Compound, Functional, Remark, Result
a-Sb43Se30Ga17Ge10, r²SCAN+rVV10, a learned potential made the glass, density ρ 5.480 g/cm3; tensile modulus 36.4 GPa; mean coordination number ⟨r⟩ 3.22; average distance between bonded atoms 2.651 Å; ΔE_f -0.163 eV/atom
"a-Ta2O5–La2O3–SiO2 (31 mol% Ta2O5, 27.8 mol% La2O3, 41.3 mol% SiO2)", r²SCAN+rVV10, a learned potential made the glass, density ρ 6.042 g/cm3; tensile modulus 77.3 GPa; average cation CN 5.77; average distance between bonded atoms 2.147 Å; ΔE_f -3.29 eV/atom
a-Zr46Ti20N19Mg15, r²SCAN, a learned potential made the glass, density ρ 5.229 g/cm3; mean coordination number ⟨r⟩ 11.2; average distance between bonded atoms 2.953 Å; ΔE_f -0.530 eV/atom
a-Ta2O5-ZrO2-SiO2 (molar ratio 69.5:16.9:13.6), r²SCAN+rVV10, a learned potential made the glass, density ρ 6.864 g/cm3; tensile modulus 84.2 GPa; average cation CN 5.40; average distance between bonded atoms 1.943 Å; ΔE_f -3.07 eV/atom
a-Te48Se22Sb20Ge10, r²SCAN+rVV10, a learned potential made the glass, density ρ 5.386 g/cm3; tensile modulus 19.3 GPa; mean coordination number ⟨r⟩ 2.54; average distance between bonded atoms 2.707 Å; ΔE_f -0.0373 eV/atom
"a-Al2O3–TiO2–La2O3 (54.6 mol% Al2O3, 31.9 mol% TiO2, 13.4 mol% La2O3)", r²SCAN+rVV10, a learned potential made the glass, density ρ 3.979 g/cm3; tensile modulus 123 GPa; average cation CN 5.16; average distance between bonded atoms 1.998 Å; ΔE_f -3.34 eV/atom
amorphous Si60Al28La12 oxide, a learned potential, -, density ρ 2.853 g/cm3; number density 68.86 atoms/nm³; average cation coordination 4.397
"a-Al2O3–ZrO2–SiO2 (37.9 mol% Al2O3, 46.9 mol% ZrO2, 15.2 mol% SiO2)", r²SCAN+rVV10, a learned potential made the glass, density ρ 3.970 g/cm3; tensile modulus 142 GPa; average cation CN 5.09; average distance between bonded atoms 1.931 Å; ΔE_f -3.34 eV/atom
"a-SnO2–ZnO–In2O3–GeO2 (41.8 mol% SnO2, 34.1 mol% ZnO, 9.9 mol% In2O3, 14.3 mol% GeO2)", r²SCAN+rVV10, a learned potential made the glass, density ρ 6.067 g/cm3; tensile modulus 108 GPa; average cation CN 5.24; average distance between bonded atoms 2.036 Å; ΔE_f -1.72 eV/atom
amorphous Ge29Sb19Te52, r²SCAN+rVV10, a learned potential made the glass, density ρ 5.664 g/cm3; tensile modulus 25.7 GPa; mean coordination number ⟨r⟩ 2.90; average distance between bonded atoms 2.781 Å; ΔE_f 0.0454 eV/atom
"a-SiO2–B2O3–GeO2 (70.1 mol% SiO2, 13 mol% B2O3, 16.9 mol% GeO2)", r²SCAN+rVV10, a learned potential made the glass, density ρ 2.427 g/cm3; tensile modulus 54.4 GPa; average cation CN 3.78; average distance between bonded atoms 1.595 Å; ΔE_f -2.67 eV/atom
a-Se60Ge33Sb7, a learned potential, -, density ρ 4.493 g/cm3; number density 33.87 atoms/nm³; average coordination 2.773
amorphous Ta58Al26Y16 oxide, r²SCAN+rVV10, a learned potential made the glass, density ρ 6.629 g/cm3; tensile modulus 102 GPa; average cation CN 5.63; average distance between bonded atoms 2.008 Å; ΔE_f -3.20 eV/atom
"a-La2O3–Ta2O5 (50 mol% La2O3, 50 mol% Ta2O5)", r²SCAN+rVV10, a learned potential made the glass, density ρ 7.261 g/cm3; tensile modulus 88.1 GPa; average cation CN 6.58; average distance between bonded atoms 2.272 Å; ΔE_f -3.45 eV/atom
a-HfO2-MgO (molar ratio 91:9), r²SCAN+rVV10, a learned potential made the glass, density ρ 9.156 g/cm3; tensile modulus 150 GPa; average cation CN 6.30; average distance between bonded atoms 2.098 Å; ΔE_f -3.68 eV/atom
amorphous Co70Al18Zr12 alloy, r²SCAN, a learned potential made the glass, density ρ 7.399 g/cm3; mean coordination number ⟨r⟩ 12.4; average distance between bonded atoms 2.622 Å; ΔE_f -0.103 eV/atom
a-Se82Ga18, r²SCAN+rVV10, a learned potential made the glass, density ρ 4.362 g/cm3; tensile modulus 16.3 GPa; mean coordination number ⟨r⟩ 2.50; average distance between bonded atoms 2.397 Å; ΔE_f -0.201 eV/atom
a-Se40.2Ge40Te19.8, a learned potential, -, density ρ 4.702 g/cm3; number density 32.91 atoms/nm³; average coordination 2.827
"a-SiO2–P2O5–TiO2 (64.7 mol% SiO2, 17.6 mol% P2O5, 17.6 mol% TiO2)", r²SCAN+rVV10, a learned potential made the glass, density ρ 2.468 g/cm3; tensile modulus 60.6 GPa; average cation CN 4.16; average distance between bonded atoms 1.642 Å; ΔE_f -2.78 eV/atom
a-Si0.48Al0.37Zr0.15O1.58N0.16, r²SCAN+rVV10, a learned potential made the glass, density ρ 3.072 g/cm3; tensile modulus 104 GPa; average cation CN 4.43; average distance between bonded atoms 1.795 Å; ΔE_f -2.93 eV/atom
a-B0.56Al0.44O0.95N0.37, r²SCAN+rVV10, a learned potential made the glass, density ρ 2.512 g/cm3; tensile modulus 114 GPa; average cation CN 3.66; average distance between bonded atoms 1.640 Å; ΔE_f -2.28 eV/atom
a-Te87Ge8Sb5, r²SCAN+rVV10, a learned potential made the glass, density ρ 5.685 g/cm3; tensile modulus 20.3 GPa; mean coordination number ⟨r⟩ 2.52; average distance between bonded atoms 2.831 Å; ΔE_f 0.0941 eV/atom
amorphous Fe72B16Cr6Si6, r²SCAN, a learned potential made the glass, density ρ 7.120 g/cm3; mean coordination number ⟨r⟩ 12.1; average distance between bonded atoms 2.497 Å; ΔE_f 0.0297 eV/atom
a-Te33.6As27Ge18Ga14Se7.4, a learned potential, -, density ρ 5.086 g/cm3; number density 33.37 atoms/nm³; average coordination 3.073
"a-SnO2–ZnO–In2O3–Ga2O3 (69.6 mol% SnO2, 19.9 mol% ZnO, 7.7 mol% In2O3, 2.8 mol% Ga2O3)", r²SCAN+rVV10, a learned potential made the glass, density ρ 6.445 g/cm3; tensile modulus 115 GPa; average cation CN 5.52; average distance between bonded atoms 2.063 Å; ΔE_f -1.74 eV/atom
"a-ZrO2–SiO2–Sc2O3 (77.9 mol% ZrO2, 16.8 mol% SiO2, 5.3 mol% Sc2O3)", r²SCAN+rVV10, a learned potential made the glass, density ρ 4.884 g/cm3; tensile modulus 124 GPa; average cation CN 6.06; average distance between bonded atoms 2.079 Å; ΔE_f -3.56 eV/atom
a-Hf0.38Al0.37Y0.25O0.68N0.68, r²SCAN+rVV10, a learned potential made the glass, density ρ 6.513 g/cm3; tensile modulus 141 GPa; average cation CN 5.14; average distance between bonded atoms 2.107 Å; ΔE_f -2.54 eV/atom
"a-ZrO2–Y2O3 (78 mol% ZrO2, 22 mol% Y2O3)", r²SCAN+rVV10, a learned potential made the glass, density ρ 5.448 g/cm3; tensile modulus 132 GPa; average cation CN 6.56; average distance between bonded atoms 2.199 Å; ΔE_f -3.75 eV/atom
a-SiO0.71N0.86, r²SCAN+rVV10, a learned potential made the glass, density ρ 2.822 g/cm3; tensile modulus 177 GPa; average cation CN 3.99; average distance between bonded atoms 1.699 Å; ΔE_f -1.79 eV/atom
"a-Al2O3–HfO2–SrO (58.7 mol% Al2O3, 22.2 mol% HfO2, 19 mol% SrO)", r²SCAN+rVV10, a learned potential made the glass, density ρ 4.301 g/cm3; tensile modulus 122 GPa; average cation CN 4.96; average distance between bonded atoms 1.980 Å; ΔE_f -3.31 eV/atom
a-Si0.6Ba0.4O0.87N0.49, r²SCAN+rVV10, a learned potential made the glass, density ρ 4.143 g/cm3; tensile modulus 72.6 GPa; average cation CN 5.30; average distance between bonded atoms 2.311 Å; ΔE_f -2.43 eV/atom
amorphous Si34Se37Te29, r²SCAN+rVV10, a learned potential made the glass, density ρ 3.759 g/cm3; tensile modulus 14.9 GPa; mean coordination number ⟨r⟩ 2.68; average distance between bonded atoms 2.399 Å; ΔE_f -0.213 eV/atom